La2P [I4/mmm], -0.75% biaxial strain in the (001) plane by SevenNet-0 (machine-learned potential) -> elastic strain energy 0.621 meV per atom, average in-plane normal stress (+ tensile, − compressive) -0.472 GPa
Mg4SSe2Te [C222], +1.6% uniaxial strain along [001] by r²SCAN -> mean atomic volume 27.0 Å3/atom
SnMoS2Te2 [P-6m2] by LDA -> formation energy per atom -0.29 eV per atom
WPt3Se8 [C2/m] by r2SCAN+rVV10 -> formation energy per atom -0.33 eV per atom
Cu₂SiS₂Se [Imm2] by PBEsol (remark: doubtful: the gap is so narrow that the bands may be inverted) -> CBM effective mass 0.30 m₀
Pd2AgCu3 [P4/mmm] by r2SCAN+D3(BJ) -> formation energy per atom -0.07 eV per atom
Ga₂BP₂As [I-4m2] by WC -> calculated E_g^dir 0.398 eV
WS₂, 2D sheet by r²SCAN (remark: without LO-TO splitting) -> maximum zone-center phonon frequency (no LO-TO splitting) 437 cm-1
PF₃ [Ama2] by HSE06+D3 -> theoretical density 2.001 g/cm3, avg. NN distance r_NN 1.576 angstrom, average nearest-neighbor distance at the 3-coordinate P site 1.576 angstrom
SnSi₂ [Fm-3m] by PET-OMat-S (machine-learned potential) -> energy relative to the C2/m phase 406.9 meV per atom
HgZn₃Se₄ [P-4m2] by r²SCAN (remark: without LO-TO splitting) -> maximum zone-center phonon frequency (no LO-TO splitting) 228 cm-1
SrAg₂GeSi [I4mm] by vdW-DF2 -> density of states within about 0.2 eV of the Fermi energy 0.347 states/eV per atom
Mn₄HgO₅ [I4/m], ferromagnetic by HSE06 -> magnetic moment per atom 1.98 Bohr magnetons per atom
C₁₀H₅ClO₃ [P-1], at 4 GPa by r2SCAN+D3(BJ) -> unit cell dimension a 3.508 angstrom, cell parameter along the b axis 5.527 angstrom, c-axis lattice parameter 17.89 angstrom, theoretical density 2.018 g/cm3, avg. NN distance r_NN 1.213 angstrom, minimum first-shell distance around Cl 1.727 angstrom
C6Cl4O2 [P21/c], +3% biaxial strain in the (001) plane by HSE06+D3 -> calculated E_g^dir 2.657 eV, elastic strain energy 0.532 meV per atom, average in-plane normal stress (+ tensile, − compressive) 0.285 GPa
BaCu₃O₄ [Cmmm] by AM05 (remark: doubtful) -> magnetic moment per atom 0.00 Bohr magnetons per atom
Co₃Ni₄Pt [P2/m] by PBEsol -> average nearest-neighbor distance at the 12-coordinate Pt site 2.534 angstrom
Hg2MgSTe2 [I-4m2] by HSE12 -> calculated E_gap 1.32 eV
NbRu₄Ge₃ [I4/mmm] by PET-OMat-S (machine-learned potential) -> mean atomic volume 14.6 Å3/atom
SrRuFeO6 [P-31c] by HLE16 -> magnetic moment per atom 0.67 Bohr magnetons per atom
Sn2BO3Br [P321] by AM05 -> bulk modulus B_0 33 GPa
WAs₂ [C2/m], +1.6% (001) biaxial strain by PET-OMAD-S (machine-learned potential) -> mean atomic volume 17.1 Å3/atom
EuHCl [P4/nmm] by MVS -> magnetic moment per atom 2.33 Bohr magnetons per atom
MoCo5Al2 [R-3m] by MACE-MPA-0 (machine-learned potential) -> formation energy per atom -0.20 eV per atom